crystal, case, theory, remark, sliding barrier per area [meV/Å²], 2D elastic constant C11 of one layer [N/m], 2D elastic constant C12 of one layer [N/m]
"S/S-interfaced GaSe-type Ga2SSe bilayer, atomic planes Se-Ga-Ga-S-S-Ga-Ga-Se from the bottom, sliding AbbA BccB to AbbA CaaC", "sites lettered from the bottom, anions in capitals", r²SCAN+rVV10, not checked against measurements, 1.311, 88.6, 21.9